{"compound": "Ga₂O₃ in the amorphous phase", "system": "O vacancy (charge +1; the missing O was bonded to 3 Ga; nearest metals Ga at 1.9 Å, Ga at 2.2 Å, Ga at 2.3 Å, Ga at 3.3 Å and Ga at 3.4 Å)", "method": "HSE06", "remark": "not checked against measurements; a learned potential made the glass", "energy above the average of the two neighbouring charge states (positive values indicate a form that is never stable) [eV]": 1.27}
{"compound": "amorphous ternary oxide containing indium and gallium in a mole ratio of 1 to 5", "system": "interstitial H (charge 0; as H on metal; nearest metals Ga at 2.1 Å, Ga at 2.2 Å, Ga at 2.9 Å, Ga at 2.9 Å and In at 3.1 Å)", "method": "HSE06", "remark": "not checked against measurements; a learned potential made the glass; the structure isn't a minimum in HSE06", "energy of this form relative to the mean of the charge states either side, positive when it is never stable, counting only the hydride at -1 [eV]": 2.09}
{"compound": "amorphous ternary oxide containing indium and zinc in a mole ratio of 5 to 1", "system": "interstitial H (charge 0; as H on metal; nearest metals Zn at 1.7 Å, In at 2.1 Å, In at 3.0 Å, In at 3.1 Å and In at 3.2 Å)", "method": "HSE06", "remark": "not checked against measurements; a learned potential made the glass; the structure isn't a minimum in HSE06", "energy of this form relative to the mean of the charge states either side, positive when it is never stable, counting only the hydride at -1 [eV]": 2.37}